An In atom (bonded to 5 O; 3.36 Å from the defect) at interstitial H (charge +1; as a hydroxyl; nearest metals Ga at 2.4 Å, Zn at 2.5 Å, In at 2.6 Å, In at 3.1 Å and Zn at 3.1 Å) in a-InGaZnO$_{4}$ (cooling rate 3 K/ps) was studied in HSE06 on r2SCAN geometries (remark: such values missed their lab check, which had only other elements; a learned potential made the glass), where its quadrupole coupling C_Q of ¹¹⁵In equals 224 MHz.